Simulation summary

In incorporated on the Cd sublattice (In_Cd) in tetragonal Cu2CdGeTe4 (I-42m, No. 121) was studied in r2SCAN+rVV10 with HSE06 band edges, where its charge-state transition level (+/0) referenced to the VBM equals 0.67 eV and its donor ionization energy (+/0) equals 0.02 eV.
Sr and Te on each other's sites in rock-salt SrTe (Fm-3m) (charge: 0) was studied in r2SCAN+rVV10 (remark: ends as another defect, in which an exchanged atom lies far from the site that it was given), where its total energy change on exchanging the positions of two nearby atoms equals 10.28 eV.